Calculated properties

When tetragonal SnCdAs2 (I-42d, #122) (temperature: 300, grain: 50, mass of: Sn, mass: 72.6) is calculated with Boltzmann equation in PET-MAD, on a structure that the potential relaxed and DFT didn't, with Sn's mass set to 72.6, the mean lattice thermal conductivity in grains of 50 nm at 300 K by the Boltzmann equation in a learned potential, with one element's mass changed is 2.35 W/(m K). We ran Boltzmann equation in PET-MAD, on a structure that the potential relaxed and DFT didn't, with Li's mass set to 14 on cubic SnScLi (F-43m, #216) (temperature: 300, grain: 50, mass of: Li, mass: 14.0) and found that its mean lattice thermal conductivity in grains of 50 nm at 300 K by the Boltzmann equation in a learned potential, with one element's mass changed is 3.16 W/(m K).